Computed values

Formula; Symmetry; System; Theory; Surface energy [J/m²]
LiTmW2O8; P2/c; (111) face; r²SCAN; 0.65
Ta4Nb3; R-3m; (0001) face; r²SCAN; 2.75
ZrTaC; C2/m; (100) face; r²SCAN; 2.21
palladium silicide; P-62m; (11-21) face; GGA-PBEsol; 1.61
Na6LiBa2; P-3m1; (20-21) face; r2SCAN+rVV10; 0.31
Pd2Ag; I4/mmm; (001) face; r²SCAN; 1.44
La2Pd5Cu5; Cmmm; (130) face; r²SCAN; 1.44
YNb2O5N; P1; (010) face; r²SCAN; 1.14
α-barium pentafluoroaluminate; -; (001) face; r²SCAN; 0.41
LiCdInSe3; P21; (101) face; r2SCAN+rVV10; 0.39
Ho3TlN; Pm-3m; (210) face; r²SCAN; 1.49
Ni6GaSi; P4/mmm; (111) face; r²SCAN; 2.21